## TiN(100) at zero adsorbate coverage, etch step *Ti + *NH2 + HBr(g) → *Ti-Br + NH3(g) (HBr turning NH2 into NH3; once the site has reacted with 2 HBr), surface area of 1.16 nm² per cell
r²SCAN+rVV10 results
transition-state Bader charge of the reacting N atom: -1.37 e
transition-state Bader charge of the reacting Br atom: -0.30 e
transition-state Bader charge of the reacting H atom: 0.26 e

## otherwise H-terminated Si(110), band of the twist of SiH2 bonded to Cl and Ge (one mode per cell) at the reacting site before the step SiH2Cl* → SiH* + HCl(g) (at two bonded surface atoms (Ge-SiH2Cl and Ge-H)), in-plane cell area of 1.3 nm²
rev-vdW-DF2 results
remark: not checked against measurements
infrared band strength per cell for out-of-plane polarisation: 0.0 km/mol

## Ru(0001) (clean surface), reaction Ru(chd)(CO)3 → C9H7O3Ru* + H* (by C-H scission; Ru(chd)(CO)3 = tricarbonyl(1,3-cyclohexadiene)ruthenium) at a full inhibitor layer of bis(dimethylamino)dimethylsilane (bound by SiMe2(NMe2)2 → SiC6H17N2* + ½ H2; 1.9 per nm²), 1.57 nm² supercell, gas pressure 10 Pa
transition-state theory on rev-vdW-DF2//r²SCAN+rVV10 results
remark: not checked against measurements; an unconfirmed saddle; no path to this product was searched; the inhibitors move aside, over an unknown barrier; with estimated vibrations
base-10 logarithm of the reverse rate coefficient in s⁻¹ at 250 °C: -13.2

## amorphous HfO2, one Kr atom, at one cell's lowest site, centred 1.94 Å from the nearest atom of the undisturbed glass, closest contact Kr to O 2.70 Å, at rest
r²SCAN+rVV10 results
remark: a learned potential made the glass; bonds of the glass change
maximum guest harmonic frequency in the frozen-host approximation: 180 cm-1
2nd highest harmonic vibrational wavenumber of the guest in the rigid glass: 140 cm-1
3rd highest harmonic frequency of the guest (host atoms fixed): 100 cm-1

## low-density amorphous structure of InGaZnO4 at 4.75 grams per cubic centimetre, In atom (bonded to 4 O; to 5 O without the defect; 2.53 Å from the defect) at an O vacancy holding one H (charge +1; as H on metal; the missing O was bonded to 1 In, 1 Ga and 2 Zn; nearest metals Zn at 1.7 Å, Zn at 1.9 Å, Ga at 2.2 Å, In at 2.5 Å and Zn at 3.1 Å)
r2SCAN results
remark: not checked against measurements; a learned potential made the glass; without the cell's charged background, about 0.2 eV higher per unit of positive charge; with the core hole its sign may differ
In 1s binding energy shift in the initial-state approximation, relative to the In mean in the pristine film: 0.28 eV
In 1s binding energy shift in the initial-state approximation, relative to the same atom without the defect: 0.16 eV

## amorphous SiO2 with 4.1 OH/nm², reaction [C4H12NSi]* + Ru(acac)2(CO)2 → [C4H12NSi]Ru(acac)2(CO)* + CO (Ru(acac)2(CO)2 = bis(acetylacetonato)dicarbonylruthenium) at a full inhibitor layer of bis(dimethylamino)dimethylsilane (bound by SiMe2(NMe2)2 + H* → SiC4H12N* + C2H7N; 2.1 per nm²), less one molecule per cell,, A = 1.45 nm² per cell
optB88-vdW//r²SCAN+rVV10 results
remark: not checked against measurements; one patch of a glass that a learned potential made; the reference layer relaxed to a lower form; the slab has a lower form
energy of the transition state with respect to the separated reactants: 0.91 eV
Ea from the adsorbed state: 2.45 eV
ΔE_rxn (separated reactants → adsorbed products): 0.09 eV
net reaction energy with reactants and products at infinite separation: 0.10 eV

## H interstitial in 4:1:1 (In:Ga:Zn) amorphous In-Ga-Zn oxide
r2SCAN results
remark: a learned potential made the glass; not checked against measurements; the RPA puts such levels lower in energy; some of its traps are shallow in r2SCAN, and may ionise in a larger cell
σ[ε(+1/-1)] over samples, each charge at its lowest-energy site: 0.13 eV

## gaseous PH3, name: phosphine
binary-encounter-Bethe (BEB) theory on Hartree-Fock orbitals with an ωB97M-V threshold results
remark: not checked against measurements
⟨σ_ion v⟩ for Maxwellian electrons at kT_e = 2 eV: 1.4e-16 m³/s
⟨σ_ion v⟩ for Maxwellian electrons at kT_e = 3 eV: 1.2e-15 m³/s
⟨σ_ion v⟩ for Maxwellian electrons at kT_e = 5 eV: 7.6e-15 m³/s
⟨σ_ion v⟩ for Maxwellian electrons at kT_e = 10 eV: 3.8e-14 m³/s